Computed values

Ti₅NbN₆ in C2/m, No. 12; PBEsol; formation enthalpy -1.83 eV per atom
KNaI₂ in R3̄m, No. 166; HSE06; calculated Eg^dir 4.865 eV
Si₂CGe in P3m1, No. 156, (112̄0) surface, thickness t = 3.4 Å; PBEsol; work function 4.54 eV
Ga₂Al₂N₃As in Cm, No. 8, (010) surface, thickness t = 6.8 Å; PBEsol; calculated Eg^dir 1.338 eV
chalcopyrite CuInSe2 in I-42d, Cd substituting for In, 1 in 8; r2SCAN (remark: doubtful: it includes the strain energy of another functional's geometry); substitutional energy 0.28 eV
Co3B in Pnma, (100) surface, 7.6 Å film; SevenNet-l3i5 (machine-learned potential); surface energy γ 2.68 J/m²
Ba₃GeO₅ in I4/mcm, No. 140; SCAN (remark: doubtful: it includes the strain energy of another functional's geometry); formation enthalpy -2.80 eV per atom
CsRbPt₃S₄ in Fmm2, No. 42; PBEsol; mean clamped-ion dielectric constant 6.336; long-wavelength refractive index n∞ averaged over polarisation directions 2.517
Zr₃Ru₃V₂Si in P6̄, No. 174; vdW-DF-C09 (remark: doubtful: it includes the strain energy of another functional's geometry); formation enthalpy -0.40 eV per atom
ThHg2 in P63/mmc, (11-20) surface, 9.7 Å film; r2SCAN; calculated Eg 0.00 eV
Sc₂GaN₃ in Immm, No. 71, (010) surface, thickness t = 8.9 Å; PBE (remark: doubtful: it includes the strain energy of another functional's geometry); surface energy γ 0.86 J/m²
VWGe₂Si₂ in Cmmm, No. 65; PET-OMat-S (machine-learned potential); K0 170 GPa
IrNiGeSi in Pmc21, (010) surface, 5.9 Å film; PBEsol; surface energy γ 2.77 J/m²
SnSiC₂ in P3m1, No. 156, neutral Sn vacancy defect (Vac_Sn) (site 2 of 3), 36-atom supercell; PBE (remark: doubtful: the moment doesn't fit the electron count, so bands are partly filled on this k-mesh); total magnetic moment per cell 1.011 μ_B; maximum local spin moment 0.352 μ_B
P (elemental phosphorus), substitutional Zn atom (Zn_P) in a sheet, sublattice concentration 1/32; LDA (remark: doubtful: it includes the strain energy of another functional's geometry); substitutional energy 1.30 eV
ScCuSi in P6̄2m, No. 189; LDA; calculated Eg 0.00 eV